Simulation summary

Task: estimate the hybrid DFT (HSE06) result for N on O's site near the interface of amorphous Al2O3 on amorphous InGaZn4O7 (0.8 Å into the amorphous Al2O3 from interface 1, at a site bonded to 2 Al + 1 Zn) (remark: one site in one model; this method missed its lab check).
Answer: transition level above valence band of amorphous InGaZn4O7 (0/-1) 2.23 eV, transition level below conduction band of amorphous InGaZn4O7 (0/-1) 0.25 eV, transition level above valence band of amorphous Al2O3 (0/-1) 2.12 eV and transition level below conduction band of amorphous Al2O3 (0/-1) 3.31 eV